| crystal | symmetry | case | method | work function Φ [eV] |
|---|---|---|---|---|
| orthorhombic AgO5SbSi | Pnna | (010) surface | r2SCAN | 6.56 |
| rhombohedral B6ScTi2 | R-3m | (11-23) surface | r2SCAN | 4.17 |
| cubic AlCa3O | Pm-3m | (210) surface | r2SCAN | 2.77 |
| ScZr2Ni2 | C2/m | (001) surface, no spin | r2SCAN | 3.77 |
| cubic AlCaCuLi | F-43m | (110) surface | PBEsol | 2.89 |
| CsLa4Zn2GeAsO5 | P2/m | (001) surface | r2SCAN | 1.69 |
| monoclinic N9Ti8 | C2/m | (001) surface | r2SCAN | 3.38 |
| Hf2TaC3 | I4/mmm | (001) surface | r2SCAN | 3.28 |